V substituting for Al at the (110) antiphase boundary in nickel monoaluminide (NiAl) [Pm-3m, cubic] (displacement vector 1/2[1-11], after lateral displacement from the ideal structure) was studied in DFT-r2SCAN (remark: not checked against measurements), where its segregation energy at the site closest to the fault plane (negative = bound) equals -0.147 eV.

Within PBEsol on r2SCAN geometries, Ge on Ru's site at the top of the slip by [001] on (110) in RuAl [Pm-3m] (remark: not checked against measurements; the straight path's top, though a path that relaxes sideways is lower) is found to have a segregation energy at the site closest to the fault plane (negative = bound) of -0.013 eV and an E<sub>seg</sub> at the most stable site near the fault, negative for binding of 0.008 eV.

Se on O's site at the inversion domain boundary of the type IDB* on (10-10) in ZnO [P63mc] (charge 0) was studied in HSE06 on r2SCAN geometries (remark: not checked against measurements), where its segregation energy at the site closest to the fault plane (negative = bound) equals 0.070 eV and its E<sub>seg</sub> at the most stable site near the fault, negative for binding equals -0.012 eV.

Interstitial Cu at the intrinsic stacking fault on (111) in GaSb [F-43m] (charge +1) was studied in PBEsol on r2SCAN geometries (remark: not checked against measurements), where its minimum segregation energy over sites in the planar fault, for the side of the polar fault on which the defect has the lower energy, negative if bound to the fault equals -0.092 eV.

Al solute atom at an Si lattice site, coherent TB on (111), in silicon carbide (SiC) [F-43m, cubic] (ortho-twin, in the -1 charge state) was studied in PBEsol on r2SCAN geometries (remark: not checked against measurements), where its dopant segregation energy at the site closest to the fault plane, taken from the side of the polar fault with the lower dopant energy, negative values meaning segregation is favored equals -0.013 eV.

Within RPBE on rescaled rev-vdW-DF2 geometries, a single Ge-for-Co substitution 3.0 Å under the mixed Co–Si termination of CoSi(100) (remark: the same calculation in rev-vdW-DF2 missed its lab check on pure metals; metastable, as a structure with a displaced host atom lies over 1 eV lower) is found to have a seg. energy (ref. like site at depth 4.3 Å, negative favors this site) of -0.60 eV.

Within HSE06 on r2SCAN geometries (VASP), Si_Ga at the ESF on the (111) plane in gallium arsenide (GaAs) [F-43m, cubic] (charge state +1) (remark: not checked against measurements; uncertain by about 0.005 eV from the potential step across the fault) is found to have a dopant segregation energy at the site closest to the fault plane, taken from the side of the polar fault with the lower dopant energy, negative values meaning segregation is favored of -0.014 eV.

Cobalt on the copper sublattice at the γ<sub>us</sub> configuration for (110) slip by 1/2[1-10] in copper (Cu) [Fm-3m, cubic] was studied in PBEsol on r2SCAN geometries (remark: not checked against measurements), where its segregation energy at the site closest to the fault plane (negative = bound) equals 0.130 eV and its E<sub>seg</sub> at the most stable site near the fault, negative for binding equals 0.006 eV.